First-principles data

| crystal | system | theory | remark | result |
|---|---|---|---|---|
| surface reaction CH₃CH₂OH_ads → CH₃CHOH_ads + H_ads on Mo(110) with 1.8 × 10¹⁴ cm⁻² of preadsorbed CH₂CHCHCH₂ | supercell area of 1.12 nm² | harmonic transition-state theory on r2SCAN+rVV10//rev-vdW-DF2 | the same calculation in rev-vdW-DF2 missed its lab check on clean surfaces' barriers | 200 °C forward rate constant, log10(k/s⁻¹) 7.2; 300 °C forward rate constant, log10(k/s⁻¹) 8.2; 400 °C forward rate constant, log10(k/s⁻¹) 8.9; lg(k_rev/s⁻¹) at 300 °C, site-normalised, unit coverages 2.2 |
| loss of one H atom from adsorbed CH₂C(CH)O to the Ru(101̄5) surface, leaving CHC(CH)O* and H* | - | RPBE//rev-vdW-DF2 | - | forward activation barrier from the adsorbed reactant 0.90 eV |
| the aqueous equilibrium [Ca(OH)(H2O)6]⁺ + H2O ⇌ [Ca(OH)2(H2O)6] + H⁺ | - | LC-ωPBE-D3(BJ)/SMD//B3LYP-D4 with no outer waters and a literature proton hydration energy | the same calculation in ωB97M-V/SMD missed its lab check; the method's mean absolute error on like measurements is 4.1 log units | pKa value at 25 °C 18.8 |
| Cl adsorbed on Pd(100) | 1.6 Cl atoms per nm², energetically preferred site | BEEF-vdW on rescaled rev-vdW-DF2 geometries | the same calculation in rev-vdW-DF2 missed its lab check on pure metals | adsorption energy (Cl taken from gaseous HCl minus ½ H2, negative if exothermic) -0.94 eV |